DFT results

Crystal  Space group  Theory  States at the Fermi level [per eV per atom]
Y2Cu3Zn  Fmmm  r2SCAN  0.72
orthorhombic AgAl5CaPt  Imm2  r2SCAN  0.25
tetragonal AuPd2Zn3  P4/mmm  r2SCAN  0.28
hexagonal GaNbPd  P63/mmc  r2SCAN  0.59
TiNb2Te6  C2/m  r2SCAN+rVV10  0.50
ZrTiCuIn  P4mm  r2SCAN  0.47
monoclinic BaGa2Pt2  P21/c  r2SCAN  0.38
tetragonal Fe5NiRh2  I4/mmm  r2SCAN  0.66
tetragonal Cu2TeY5  I4/mcm  r2SCAN  0.57
tetragonal Ag4Al2Mg  I4/mmm  r2SCAN  0.24
tetragonal AgRh2Zr2  P4/mbm  r2SCAN  0.61
tetragonal Ca2Ga5MgPd2  P4/mbm  r2SCAN  0.34
cubic MgPt2Sc  Fm-3m  r2SCAN  0.48
orthorhombic Ga9Mg3Ni2  Immm  r2SCAN  0.23
tetragonal Fe3IrLa4Si4  P-4m2  r2SCAN  0.67
rhombohedral CuNi3Pd2Te8  R3m  r2SCAN  0.56